Computed values

formula; space group; case; method; remark; result
PdPtCoCu; Pmmm; -; PET-OMat-S (machine-learned potential); -; volume 13.6 Å³ per atom
CsAlAsH; P3m1; -; DFT (PBEsol); -; electron effective mass 0.18 electron masses
In₄S₂Se₃Te; Pm; -; r2SCAN+D3(BJ); -; "onset of strong absorption (10 per μm) 2.215 eV; reflectance at 589 nm 29.98 %; refractive index at 589 nm 3.368; extinction coefficient at 589 nm 0.401; refractive index at 193 nm 1.974; extinction coefficient at 193 nm 1.912"
Sn₂Pb₃S₂Te₃; R3m; -; DFT (LDA); doubtful: the gap is so narrow that the bands may be crossed or inverted; computed band gap 0.10 eV
C₁₈H₁₂Br₄; P1̄; biaxial ε_∥ = -1.2%, (001) plane; rVV10; doubtful; electron effective mass 0.57 electron masses
Ru8Si; I4/mmm; -2.4% uniaxial strain along [110]; DFT (PBEsol); -; computed band gap 0.00 eV
SrMg6Al2; P4/mmm; -0.75% biaxial strain in the (001) plane; rSCAN; doubtful; density of states within about 0.2 eV of the Fermi level 0.351 states/eV per atom
TaMo₄N₄; I4/m; -; AM05; -; density of states within about 0.2 eV of the Fermi level 0.326 states/eV per atom
AlNa₂F₆; P3̄m1; 15 GPa; DFT (LDA); -; computed band gap 0.00 eV
Sn₂PtLaSi; I4mm; in the LaPtGe₂Si lattice; DFT (r2SCAN); -; bulk modulus 185 GPa
CsK2MnSe4; I-42m; spins parallel; MS1; -; largest spin moment on one atom 2.051 μB
KPtAu3C6N6; P312; -; DFT (LDA); doubtful: it includes the strain energy of another functional's geometry; formation energy 0.40 eV per atom
Bi₂NaLiTe₄; Imma; 46% unlike-species pairs, Imma ordering; SOGGA; doubtful: it includes the strain energy of another functional's geometry; energy relative to the P2/m order 0.008 meV/atom
Ca2IrNi3P4; P-4m2; -; BLYP; -; density of states within about 0.2 eV of the Fermi level 0.585 states/eV per atom
NiRhSi₃Ge; P2₁/m; -; hybrid DFT (HSE06); doubtful: the average over energy may be far from the value at the Fermi level itself, and can even change the other way; density of states within about 0.4 eV of the Fermi level 0.173 states/eV per atom
TaSiP; P4/nmm; -; hybrid DFT (HSE06); -; volume 14.9 Å³ per atom
ZnCdTe₂; P4̄m2; -; GLLB-SC; -; hole mass (harmonic mean over directions) 0.205 m_e
TaLaBa₂O₆; R3̄; +1.5% [11̄00] uniaxial strain; DFT (r2SCAN); doubtful; electron effective mass 0.77 electron masses
SnHg₂Cu₄GeSe₈; Amm2; in the Cu₄Hg₂SnGeS₈ lattice; DFT (PBEsol); -; "mean distance to the nearest neighbour 2.315 Å; mean distance from the Se site to its 4 nearest neighbours 2.367 Å"
Au₃V; I4/mmm; -; HSEsol; not the ground state; magnetic moment 0.67 μB per atom
IrCu3; C2/m; -; DFT (r2SCAN); -; "shortest distance from Cu to its first shell of neighbours 2.561 Å; longest distance from Cu to its first shell of neighbours 2.629 Å"
Ga₃Np; P4/mmm; +1.5% [110] uniaxial strain; PBEsol+SOC; not the ground state; magnetic moment 0.00 μB per atom
CdCaC₂O₆; R3̄; in the CaMgC₂O₆ lattice; DFT (r2SCAN); without LO-TO splitting; highest zone-center phonon 1492 cm⁻¹
Ga₃AlAsBi₃; Pmm2; -; vdW-DF3-opt1; -; volume 29.4 Å³ per atom
SnCs₂ClBr₅; I4mm; -; DFT (PBEsol); -; electron effective mass 0.37 electron masses
Ba3In2O6; I4/mmm; -0.75% uniaxial strain along [100]; DFT (r2SCAN); -; electron effective mass 0.36 electron masses
Sc₄Cu₄Se₇S; Imm2; -; WC; -; hole mass (harmonic mean over directions) 1.151 m_e
Al₂Cu₂FeMnTi₂; P4̄m2; -; MACE-MPA-0 (machine-learned potential); without LO-TO splitting; highest zone-center phonon 302 cm⁻¹
Y₄La; R3̄m; -; DFT (r2SCAN); -; bulk modulus 35 GPa
Ba₃GeTe₄; P4/mmm; -; hybrid DFT (HSE06); -; formation energy -1.41 eV per atom
K2NiF4-type dibarium stannate; -; 3 GPa; TASK; -; electron effective mass 0.45 electron masses
Si₂CSn; Pmm2; 1.5 GPa; PET-OMat-S (machine-learned potential); -; volume 17.6 Å³ per atom